B2 ZrIr by r2SCAN meta-GGA -> L* (CIELAB colour) 65, a* value 19, yellowness (b*) -5, C*ab 20
SmPtGe2 in Immm by r2SCAN meta-GGA -> L* (CIELAB colour) 75, a* value -1, yellowness (b*) 1, C*ab 1
CaNbO3 in #161 by r2SCAN meta-GGA -> L* (CIELAB colour) 36, a* value 50, yellowness (b*) 13, C*ab 52
Zr3NiIr2Zn3 in #189 by r2SCAN meta-GGA -> L* (CIELAB colour) 80, a* value -3, yellowness (b*) 1, C*ab 3
MnRh3 in #221 by r2SCAN meta-GGA -> L* (CIELAB colour) 88, a* value 2, yellowness (b*) 3, C*ab 4
CaPt5Sb in #148 by r2SCAN meta-GGA -> L* (CIELAB colour) 81, a* value 1, yellowness (b*) 0.00, C*ab 1
La2Mg3Pd2 in #12 by r2SCAN meta-GGA -> L* (CIELAB colour) 83, a* value -2, yellowness (b*) 8, C*ab 8
W4Cr in I4/m by r2SCAN meta-GGA -> L* (CIELAB colour) 80, a* value 1, yellowness (b*) 1, C*ab 2
Mo3Rh3Pd2 in Immm by r2SCAN meta-GGA -> L* (CIELAB colour) 87, a* value 0.00, yellowness (b*) 0.00, C*ab 0.00
Lu2Au2In in #127 by r2SCAN meta-GGA -> L* (CIELAB colour) 82, a* value 7, yellowness (b*) 15, C*ab 16
MgAgAu4Al2 in #166 by r2SCAN meta-GGA -> L* (CIELAB colour) 88, a* value -1, yellowness (b*) -4, C*ab 4
Y3IrGa3Ge2 in P-62m by r2SCAN meta-GGA -> L* (CIELAB colour) 76, a* value 4, yellowness (b*) -4, C*ab 5
La2IrPd3Ga4 in #115 by r2SCAN meta-GGA -> L* (CIELAB colour) 80, a* value -3, yellowness (b*) 9, C*ab 10
K2TaTe3O12 in #166 by r2SCAN meta-GGA -> L* (CIELAB colour) 31, a* value -2, yellowness (b*) -8, C*ab 8
CaZr2N3 in #71 by r2SCAN meta-GGA -> L* (CIELAB colour) 53, a* value 0.00, yellowness (b*) -6, C*ab 6
Zr2TiBi in #123 by r2SCAN meta-GGA -> L* (CIELAB colour) 77, a* value 0.00, yellowness (b*) 0.00, C*ab 0.00
WIr2 in #63 by r2SCAN meta-GGA -> L* (CIELAB colour) 82, a* value 2, yellowness (b*) -2, C*ab 3
Ni4GeP in #62 by r2SCAN meta-GGA -> L* (CIELAB colour) 79, a* value -1, yellowness (b*) 4, C*ab 4
Sc3Ru2Cd in #123 by r2SCAN meta-GGA -> L* (CIELAB colour) 72, a* value 0.00, yellowness (b*) 1, C*ab 1
Ca2Cu3AgSn4 in #115 by r2SCAN meta-GGA -> L* (CIELAB colour) 73, a* value 18, yellowness (b*) 1, C*ab 18
Ba2Pt6ZnSi in R-3m by r2SCAN meta-GGA -> L* (CIELAB colour) 77, a* value 3, yellowness (b*) -3, C*ab 4
LaRh2Ge2 in #139 by r2SCAN meta-GGA -> L* (CIELAB colour) 72, a* value 5, yellowness (b*) -4, C*ab 6
Mo3OsBe8 in #156 by r2SCAN meta-GGA -> L* (CIELAB colour) 80, a* value 3, yellowness (b*) -1, C*ab 3
Hf6IrSe2 in #189 by r2SCAN meta-GGA -> L* (CIELAB colour) 80, a* value 2, yellowness (b*) 2, C*ab 3